DFT results

the Lu-Au-In compound LuAu<sub>2</sub>In (Fm-3m, cubic) was studied in PBEsol + Boltzmann transport with electron-phonon scattering (remark: the same calculation in r2SCAN missed its lab check; the phonons aren't converged), where its resistivity due to electron-phonon scattering at 295 K equals 16.4 μΩ-cm and its λ<sub>mfp</sub> at 295 K, from ρλ/ρ<sub>e</sub>-ph equals 6.54 nm.
An H atom (neighbours In at 1.86 Å (which has 4 O), In at 2.01 Å (5 O); nearest O at 2.75 and 2.77 Å) at an O vacancy holding two H (charge +1; as two H on metals; the missing O was bonded to 2 In, 1 Ga and 1 Zn; nearest metals In at 2.1 Å, In at 2.1 Å, Ga at 2.3 Å, Zn at 2.8 Å and Ga at 3.3 Å) in amorphous In-Ga-Zn oxide (In:Ga:Zn = 3:1:2) was studied in LAK on r2SCAN geometries (remark: a learned potential made the glass; this form is never the stable one in HSE06), where its ¹H isotropic hyperfine coupling constant equals 2 MHz, its principal value of A(¹H) with the smallest magnitude equals 0.1 MHz, its intermediate-magnitude principal value of the ¹H hyperfine tensor equals 0.6 MHz and its principal ¹H hyperfine coupling constant of greatest magnitude equals 5.4 MHz.
Interstitial H next to interstitial O in zinc-blende SiGe (F-43m) (an ordered alloy, charge +1, C1 symmetry, local vibrational mode: the 2nd highest of 5 found about its light atoms, a bend or wag of H across its bond to O) was studied in RPBE at r2SCAN's lattice (remark: further local modes may be missing), where its ω<sub>harm</sub> (64-site cell, 1 k-point) equals 1057 cm^-1.
The reaction Mo(NtBu)2(NMe2)2 → Mo(NtBu)2(NMe2)* + NMe2* (Mo(NtBu)2(NMe2)2 = bis(tert-butylimido)bis(dimethylamido)molybdenum) at a full inhibitor layer of 3-hexyne (bound by hexyne → C6H9* + ½ H2; 2.8 per nm²), less one molecule per cell, on TiN (100), bare (1.78 nm² cell, gas at 10 Pa) was studied in transition-state theory on r2SCAN+rVV10 (remark: not checked against measurements; a product has no bond to the surface, and might desorb; from a constrained structure, not a true saddle; the product can fall back, so it assumes a further step that takes 1 s; with estimated vibrations), where its log10 of the site-normalised net rate (s⁻¹) at 150 °C, parallel reactions not considered equals -14.4, its log10 of the site-normalised net rate (s⁻¹) at 250 °C, parallel reactions not considered equals -15.3 and its log10 of the site-normalised net rate (s⁻¹) at 350 °C, parallel reactions not considered equals -15.9.
Within r2SCAN+rVV10, the reaction [C6H6N]* + TiCl4 → Cl* + [C6H6N]TiCl3 at a full inhibitor layer of aniline (bound by aniline + OH* → C6H6N* + H2O; 2.7 per nm²), less one molecule per cell, on amorphous TiO<sub>2</sub> surface bearing 4.1 OH groups per nm² (1.46 nm² cell) (remark: not checked against measurements; from a constrained structure, not a true saddle; one patch of a glass that a learned potential made; the products lie above the transition state) is found to have a ΔE‡ relative to the separated reactants of -0.74 eV.
the gas-phase reaction AlMe2(NCO) → AlMe2 + NCO was studied in PBE0-D3(BJ) (remark: not checked against measurements), where its bond dissociation energy at 298 K (as an enthalpy) equals 515.3 kJ/mol and its ΔS<sub>rxn</sub> at 298 K and 1 bar equals 157 J/(mol K).
The reaction NH2(surface) + 1/2 Br2(g) → Br(surface) + 1/2 N2(g) + H2(g) on NH<sub>2</sub>/NH<sub>3</sub>-terminated AlN(0001) (3:1, one ligand on every top Al) after NH<sub>2</sub>-to-Br exchange at 9.0 sites/nm² (1.00 nm² cell) was studied in rev-vdW-DF2//r2SCAN+rVV10 (remark: not checked against measurements; a rebuilt layer, which a real surface needn't reach; the polar slab has an unscreened field), where its mean differential reaction energy over the range from zero to this coverage equals 0.00 eV.
Ta at the In position in IGZO (R3m, rhombohedral) was studied in HSE06, where its closest tantalum–oxygen distance, charge state +2 equals 1.99 Å and its distance of the Ta atom from the lattice site, charge +2 equals 0.05 Å.
An O atom (bonded to 3 Ir of the surface) of reacted O3 (split into O2 (on Ir) and O (on Ir)) on Ir(111), with a quarter layer of O in fcc hollows (2×2) (coverage 0.98 per nm²) was studied in r2SCAN ΔSCF on r2SCAN+rVV10 geometries (remark: other products may be lower), where its O 1s core-level binding energy (CLBE, Fermi-level reference, aligned to one measured peak) equals 530.07 eV.
Within PBEsol, a lone W adatom on an Ge-doped W(110) surface (1/4 of top-layer sites substituted) (remark: the same calculation in r2SCAN+rVV10 missed its lab check on metal adatoms; the added element's arrangement is assumed) is found to have an E<sub>ad</sub>, free-atom reference (negative for exothermic adsorption) of -6.741 eV.
The reaction C5H5* + H* → CpH (ligand's removal by adsorbed hydrogen; following CpH → C5H5* + H*) on clean (0001) surface of Ru (1.01 nm² cell) was studied in r2SCAN+rVV10, where its Bader charge of the reacting H atom at the transition state equals -0.04 e.
Sn in place of one Mo atom in the top plane of the Mo(110) surface was studied in rev-vdW-DF2 (remark: this method missed its lab check on pure metals), where its E<sub>f</sub>(Sn_Mo) with μ_Sn from solid α-Sn and μ_Mo from solid Mo equals -1.68 eV and its energy of the impurity at this site relative to the same kind of site 4.4 Å deep (negative means more stable here) equals -2.34 eV.